First-principles data

With r²SCAN, we obtain for Sc6Ni5Pd in Cmmm, orthorhombic a nearest-neighbour bond length d(Sc–Ni) of 2.70 angstrom and a nearest-neighbour bond length d(Sc–Pd) of 2.77 angstrom. Calculations on ScPd5Si in P4/mmm, tetragonal with r²SCAN yield an average volume per atom of 15.4 Å³/atom.